First-principles data

compound & system & theory & remark & shortest bond from adsorbate H to surface Ru [Å] & H-H bond length within the adsorbate [Å] \\
\hline
H2 adsorbed on Ru(0001) precovered with 2.5 chd per nm² & 1.59 nm² cell, chd: 1,3-cyclohexadiene & rev-vdW-DF2 & an adsorbed state may be short-lived & 1.71 & 0.95 \\